First-principles data

RPBE at r²SCAN's lattice predicts that the Ga-N pair (GaIn–NO) in bixbyite In$_2$O$_3$ (charge state -1, C1 symmetry) has a N-Ga bond distance at the defect site of 1.974 Å.